1. NH2/H-terminated AlN(10-10) (one NH2 per surface Al, one H per surface N), reaction N-AlCl2* + NH2 → N-AlCl(NH2)* + Cl (ligand's substitution by a radical; following N-H* + AlCl3 → N-AlCl2* + HCl; the grafted Al is bonded to one N and two NH2 of the surface), A_cell = 0.93 nm²: HSE06-D3(BJ)//r²SCAN+rVV10 (remark: not checked against measurements) energy change on reactant adsorption (adsorbed minus separated) -0.24 eV, overall reaction energy ΔE (isolated reactants → isolated products) 0.81 eV, reaction energy ΔE_r before product desorption, referenced to the separated reactants -0.49 eV, desorption energy of the gas-phase product 1.30 eV
2. Ge(001)-(2×1), bare except at the reaction site, reaction CH3* → CH2* + H* (decomposition of an adsorbed fragment; the group's H moves to a surface Ge atom that is three or more bonds from its site) at the two atoms of one dimer (Ge-CH3 and Ge-H), in-plane supercell area 2.56 nm²: RPBE//r²SCAN+rVV10 (remark: r2SCAN+rVV10 missed its lab check on barriers; a lower path may exist; may be too high, as neighbouring dimers tilt alike at a saddle; other bonds change too) backward reaction barrier 1.78 eV
3. a-InZnO (In:Zn = 1:2), O atom (bonded to 3 In and 1 Zn; 3.93 Å from the defect) at an O vacancy (charge 0; the missing O was bonded to 4 Zn; nearest metals Zn at 1.6 Å, Zn at 1.7 Å, Zn at 1.8 Å, Zn at 2.4 Å and Zn at 3.4 Å): LAK on r²SCAN geometries (remark: such values missed their lab check; a learned potential made the glass) NQCC C_Q for ¹⁷O -1.84 MHz
4. thermal ALD of CuAl on Al/Cu-terminated η2-CuAl(001) (axes b < c < a) from Cu(P(CH3)3)Cp, then Al(C2H5)3, doses: 10 Pa for 2 s then 100 Pa for 10 s, with 5 s purges: a mean-field microkinetic model on optB88-vdW//rev-vdW-DF2 (worse than guessing on published processes) (remark: this model missed its lab check; the precursor already loosens a ligand as it lands; the model has no sink for the precursor's carbon, so any that stays limits growth; growth, off the film's composition, with solid C favoured; the co-reactant alone keeps depositing its own metal; the cycles swing, perhaps falsely, and their mean is taken) net growth per cycle of aluminum at a deposition temperature of 300 °C 0.037 atoms/nm², net growth per cycle of copper at a deposition temperature of 300 °C 0.65 atoms/nm²
5. a-HfO2 between two TiN(001) contacts, N on O's site (2.4 Å into the amorphous HfO2 from the electrode's outer plane; nearest its centre are N at 0.0 Å, Hf at 2.0 Å and Hf at 2.0 Å) in a stack: PBEsol on r²SCAN geometries (remark: atoms' shifts narrowly missed their lab check; one small model of the interface; the stack has a lower, rebuilt form; includes a wider rearrangement of the stack) defect-induced O 1s XPS binding energy shift in the initial-state approximation, averaged over the 2 atoms forming the lower-valued of 2 sets located 3.0 Å from the center of the defect -0.01 eV, defect-induced initial-state O 1s binding-energy shift for one atom 3.0 Å from the defect center (higher-valued of 2 site types at that distance) 0.16 eV, defect-induced ΔE_B(N 1s) (initial state, one atom 3.1 Å from the defect center, lower of 2 distinct values there) 0.01 eV, defect-induced initial-state N 1s binding-energy shift for one atom 3.1 Å from the defect center (higher-valued of 2 site types at that distance) 0.21 eV, defect-induced initial-state O 1s core-level shift for one atom 3.1 Å from the defect center -0.16 eV, defect-induced initial-state N 1s core-level shift for one atom 3.2 Å from the defect center 0.06 eV
6. monoclinic ZrO2 [P21/c], Cl on O's site next to La on Zr's site, charge -1, spin 1/2, on the O site with 3 Zr at a mean 2.09 Å, about C1 symmetry, nucleus: O with 4 Zr at 2.11 to 2.38 Å, 2.13 Å from the atom with the most spin: PBEsol on HSE06 geometries ¹⁷O isotropic hyperfine coupling constant 2.83 MHz, ¹⁷O dipolar hyperfine coupling T (A∥ = a_iso + 2T) -5.11 MHz, ∫(ρ↑ − ρ↓) dV over the atom's Voronoi cell 0.061 electrons
7. niobium arsenide [I41md], self-supporting film (orientation (001), thickness 2.95 nm), 20 atomic planes, asymmetric terminations, upper face ending in Nb and carrying ordered F adatoms at a coverage of 8.3 nm⁻², 300 K, in-plane transport along the less conducting <100> axis, site-projected within atomic spheres: r2SCAN ballistic conductance projected onto layer 12 from the top (As), normalised to the total 0.7 %, ballistic conductance projected onto layer 13 from the top (Nb), normalised to the total 5.1 %, ballistic conductance projected onto layer 14 from the top (As), normalised to the total 1.3 %, ballistic conductance projected onto layer 15 from the top (Nb), normalised to the total 8.5 %, ballistic conductance projected onto layer 16 from the top (As), normalised to the total 1.4 %, ballistic conductance projected onto layer 17 from the top (Nb), normalised to the total 8.9 %
8. Si on Hf's site near the interface of monoclinic HfO2(001) on amorphous SiO2, 0.4 Å into the monoclinic HfO2 from interface 2, at a site bonded to 7 O, Fermi level at the VBM of monoclinic HfO2, against Si and hcp Hf: HISS (remark: one site in one model; includes a wider rearrangement of the stack; not converged with the cell's size; a hybrid's energy for a metal is a doubtful reference; not checked against measurements) E^f (q = -2) 14.98 eV
9. single Cu-for-Si substitution 0.7 Å under the mixed Si–Ti termination of TiSi(210), cell axes ordered b < c < a: rev-vdW-DF2 (remark: this method missed its lab check on pure metals) substitutional energy of Cu at the Si site (μ_Cu and μ_Si from the pure solids) 1.64 eV, segregation energy relative to the equivalent site 5.0 Å below the surface (negative if this site is favored) 0.30 eV
10. decomposition of HCOOH* to COOH* + H* over Rh(111) in the presence of coadsorbed cyclopentadienyl (Cp) at 1.9 nm⁻², slab cell with a surface area of 1.57 nm²: RPBE//rev-vdW-DF2 (remark: the clean surface's cell may differ in width; the clean surface's value is doubtful) TS energy shift, covered minus clean surface, gas-referenced 0.11 eV
11. (0001)-oriented wurtzite-phase ZnO, surface-hydroxylated to 5.6 bridging OH groups/nm², N atom (in C5H13InNO; bonded to 3 C) of the adsorbed product of the step O-InMe(dmp)* + H2O → O-In(OH)(dmp)* + CH4 (earlier: InMe2(dmp) binds at O-H and loses Me as CH4; dmp = 3-dimethylaminopropyl), 0.92 nm⁻² coverage: PBEsol ΔSCF on r²SCAN+rVV10 geometries (remark: its lab check passed, but had no case like this; the slab has an unscreened polarization field; the slab's own field lowers the top's lines by roughly 0.2 eV against the substrate's; the product may have lower forms) BE(N 1s) relative to E_vac of the surface prior to adsorption (single-line experimental calibration) 403.27 eV
12. Al(CH3)2 adsorbed on Al-terminated θ-CuAl2(001) precovered with 2.2 hfac per nm², 1.83 nm² cell, hfac: hexafluoroacetylacetonate: rev-vdW-DF2 (remark: the layer rearranges into a lower form than its reference; the layer has a lower arrangement that the search missed; the search may have missed a lower arrangement of the layer) Bader charge on the adsorbate (net) 0.31 e, adsorption-induced work function change -0.07 eV, wavenumber of the stiffest harmonic adsorbate mode 3047 1/cm
13. the aqueous cleavage of the Si-C bond of Si(OH)2F-CH2SiH3 (a cluster model of SiC or SiCO) by NH2O⁻, 3 further explicit waters, etchant at 1 mol/L, associative path: LC-ωPBE-D3(BJ)/SMD//B3LYP-D4 (remark: this method missed its lab check; the change with temperature is unreliable; B3LYP-D4 and ωB97M-V disagree, so the saddle may be misplaced) log10 of the Eyring rate constant per bond (s⁻¹) at 80 °C and 1 M etchant -8.6
14. reaction Zr(CH3O)(MeCp)2(CH3)(g) + 2 [AlCl3]2(g) + 5/2 H2(g) → ZrAl3(s) + Al(CH3)Cl2(g) + 2 cyclo[C(CH2)CHCHCHCH](g) + CO(g) + 10 HCl(g): optB88-vdW//rev-vdW-DF2 (remark: this method missed its lab check, putting depositions too far uphill) electronic reaction energy ΔE_r 19.21 eV, reaction free energy ΔG(T = 200 °C, p_i = 1 bar for each gas) 12.49 eV, reaction free energy ΔG(T = 300 °C, p_i = 1 bar for each gas) 11.25 eV, reaction free energy ΔG(T = 400 °C, p_i = 1 bar for each gas) 10.01 eV
15. cubic rocksalt (B1) ZnO with 4.17% cobalt substitution on the cation sublattice, zero stress, one Zn46Co2O48 special quasirandom structure (SQS): PBEsol (remark: not checked against measurements) a lattice parameter 4.262 angstrom
16. Ti(OMe)4 adsorbed on bare monoclinic HfO2(-111), not dissociated, surface concentration 0.76E14 cm-2: r²SCAN+rVV10 (remark: not checked against measurements; counts from the monomer, though the vapour can be largely dimers) binding energy to the surface (negative if bound) -3.92 eV